DFT results

DFT-HSE06 gives C replacing O neighboring N replacing O in α-aluminium oxide [#167] (q = +2, S = 1/2, approximately C1 symmetry) a total net spin on aluminum atoms of 0.14 electrons, a total net spin on carbon atoms of 0.54 electrons, a total net spin on nitrogen atoms of 0.14 electrons and a total net spin on oxygen atoms of 0.17 electrons.